Compound & Space group & System & Method & Remark & Ionization potential (IP) [eV] \\
\hline
Be2GeO7Pr2 & P-421m, No. 113 & (2 0 1) surface, outermost layer a half layer of O, subsurface a half layer of O and O, from the bulk band edges & r²SCAN & 4f levels left out & 6.32 \\
Nb2O6V & P42/mnm, No. 136 & (1 0 0) surface, outermost layer 3 O, subsurface Nb2V, from the bulk band edges & r²SCAN & - & 5.22 \\
monoclinic Y4Al2O9 & - & (2 0 -1) surface, outermost layer Y4Al2O9, subsurface Y4Al2O9, from the bulk band edges & r²SCAN & - & 5.94 \\
YSc2In3Se6 & C2/m & (10-1) surface, ending in 2 Se over Se, from the bulk band edges & r2SCAN+rVV10 & - & 3.56 \\